Simulation summary

gas-phase dissociative ionization e⁻ + GeMe3(NHMe) → GeMe2(NHMe) + CH3⁺ + 2 e⁻; PBE0-D3(BJ)//ωB97X-D3(BJ) (remark: not checked against measurements); thermodynamic energy threshold E_thr at 0 K: 13.18 eV
amorphous In-Ga-Zn oxide (In:Ga:Zn = 1:3:2), Ga atom (bonded to 4 O; 3.85 Å from the defect) at an O vacancy (charge 0; the missing O was bonded to 2 Ga and 1 Zn; nearest metals Ga at 1.5 Å, Ga at 1.8 Å, Zn at 2.7 Å, Ga at 3.4 Å and Zn at 3.5 Å); r²SCAN (remark: such values missed their lab check; a learned potential made the glass); ⁷¹Ga quadrupole coupling C_Q (eQV_zz/h): -17.6 MHz; asymmetry parameter η of the electric field gradient tensor: 0.51